Calculated properties

Q: What does r2SCAN-D4//ωB97X-D3(BJ) give for the dipolar dissociation (DD) channel e⁻ + InH2Cl → Cl⁻ + [InH2]⁺ + e⁻ (gas phase) (remark: not checked against measurements)?
A: The E_th (thermochemical, 0 K) is 7.39 eV.

Q: What does scalar-relativistic CCSD(T) give for the isolated neutral Ni–Os diatomic system (lowest-lying state found, measured from the free-atom dissociation limit) (remark: not checked against measurements; lacks spin-orbit coupling, which matters here)?
A: The pair potential V(r) at r = 1 Å is 142.4 eV, the pair potential V(r) at r = 1.1 Å is 85.25 eV, the pair potential V(r) at r = 1.2 Å is 51.10 eV, the pair potential V(r) at r = 1.3 Å is 30.48 eV, the pair potential V(r) at r = 1.4 Å is 17.95 eV and the pair potential V(r) at r = 1.5 Å is 10.34 eV.

Task: estimate the transition-state theory on ωB97M-V//r2SCAN+rVV10 result for the reaction SiH3CH3(g) → SiH2CH3* + H* (dissociative adsorption; SiH2CH3 goes to the C atom and H to the Si atom) at an atom of a step's edge and a top atom bonded to it (bare Si and bare C) on stepped 4H-SiC(000-1) surface with bilayer steps, H-terminated except at the reaction site (cell cross-section 2.62 nm² parallel to the surface) (remark: r2SCAN+rVV10 missed its lab check on barriers).
Answer: base-10 logarithm of the per-site rate (s⁻¹, per free site) of barrier crossing from the gas at 1 Torr and 1100 °C 2.2, base-10 logarithm of the per-site rate (s⁻¹, per free site) of barrier crossing from the gas at 1 Torr and 1350 °C 2.2, base-10 logarithm of the per-site rate (s⁻¹, per free site) of barrier crossing from the gas at 1 Torr and 1600 °C 2.2, lg(k/s⁻¹), adsorbed state → TS, at 1100 °C 10.6, lg(k/s⁻¹), adsorbed state → TS, at 1350 °C 10.8 and lg(k/s⁻¹), adsorbed state → TS, at 1600 °C 10.9

Task: estimate the DFT-HSE06 result for a Si dangling bond (backed by three Si) near the interface of Al2O3 on Si(001) (0.9 Å into the Si from interface 1, the upper (001) face of Si against Al2O3, total charge 0, reaction: Si• + H2O → Si-OH + H) (remark: one path at one site in one model; the bonds that change differ from those named; the released atom ends up bonded, not free; not checked against measurements).
Answer: saddle-point energy relative to the neutral dangling bond and H2O at infinite separation 0.29 eV and relative energy of the final state (zero: separated neutral dangling bond and H2O gas molecule) -1.51 eV